Calculated properties

At the PBEsol level, FeRbF$_3$ in Pm$\bar{3}$m (remark: not the ground state; doubtful) shows a largest spin moment on one atom of 3.328 μB. Measurements on it find an ordered moment of 4.3 μB (perovskite, for Fe, neutron diffraction).